In experiments on CuNb2O6 (phase not stated), the band gap is 1.9 eV (powder, p-type, solution combustion synthesis, calcined at 600 C). With r²SCAN+D3(BJ), we obtain for the (100) surface of CuNb2O6 (copper(II) niobate) [No. 2] (14.6 Å film) (remark: not the ground state) a computed band gap of 1.09 eV.

With PBEsol, we obtain for the (100) surface of Cd2OSe [No. 62] (6.0 Å film) a computed band gap of 0.38 eV.

With HSE06, we obtain for Cu4Sn3Pb5 [No. 215] a computed band gap of 0.00 eV.

With HSE12, we obtain for the (110) surface of Ba2Sn3O8 [No. 12] (17.1 Å film) a computed band gap of 4.06 eV.

Calculations on the (11-20) surface of GaSiO3 [No. 162] (9.4 Å film) with HSE06 yield a computed band gap of 4.77 eV.

With r²SCAN, we obtain for RbSnCl2I [No. 11] a computed band gap of 2.38 eV.

With HISS, we obtain for the (10-10) surface of In3Se [R-3m] (5.7 Å film) a computed band gap of 0.00 eV.

Calculations on a (100) surface slab of ScAuAg (about 9 Å thick, with Zn for the outermost Ag) with HSE06 yield a computed band gap of 0.00 eV.

With HSE12s, we obtain for the (100) surface of CaCo2BP [I4mm] (3.6 Å film) a computed band gap of 0.00 eV.

Calculations on the (100) surface of CaAl2Te4 [No. 125] (12.0 Å film) with HSE06 yield a computed band gap of 2.43 eV.

As measured, OsP4 (P21/c) has a band gap of 0.4 eV (r, CdP4 type, powder, 300 to 500 K, thermal gap, twice the resistivity activation energy, resistivity vs temperature). Calculations on alpha-osmium tetraphosphide with HISS yield a computed band gap of 1.63 eV.

With LDA, we obtain for a (11-20) surface slab of Y2CuAs2 (about 8 Å thick (on the ordered crystal's own axes), with Au for the outermost Cu) a computed band gap of 0.00 eV.

With r²SCAN, we obtain for the (11-20) surface of Zr2BTe [No. 194] (3.6 Å film) a computed band gap of 0.00 eV.

Calculations on a sheet of LaBr2 [R3m] (1 layer) with rev-vdW-DF2 yield a computed band gap of 0.00 eV.

Calculations on the (11-20) surface of PtNiAgAl3 [No. 156] (8.6 Å film) with r²SCAN yield a computed band gap of 0.00 eV.

Calculations on a (11-20) surface slab of Mo2C (molybdenum hemicarbide) (about 10 Å thick, with Cr for the outermost Mo) with PBEsol yield a computed band gap of 0.00 eV.

Calculations on a (10-11) surface slab of Sr4In2Ga (about 14 Å thick (on the ordered crystal's own axes), with La for the outermost Sr) with HSE06 yield a computed band gap of 0.00 eV.

Calculations on a (110) film of NbRhAl2 (about 8 Å thick (on the ordered crystal's own axes), with Co for the outermost Al) with HISS yield a computed band gap of 0.00 eV.

With WC, we obtain for YAlN2 [No. 123] a computed band gap of 0.48 eV.

Calculations on ScAuZnAl [No. 216] with r²SCAN+D3(BJ)-ATM+SOC yield a computed band gap of 0.00 eV.

Calculations on a 2D slab of AuI (aurous iodide) [No. 12] (4 layers) with sX-LDA yield a computed band gap of 2.28 eV.

Calculations on the (110) surface of MnRhCoSi [F-43m] (4.1 Å film) with HSE06 yield a computed band gap of 0.00 eV.

With r²SCAN, we obtain for the (110) surface of Ti4WRu3 [No. 123] (4.3 Å film) a computed band gap of 0.00 eV.

Measurements on bulk TiCo (Pm-3m) find a band gap of 0 eV (a metal, no gap). With r²SCAN, we obtain for the (010) surface of TiCo [No. 62] (10.2 Å film) a computed band gap of 0.00 eV.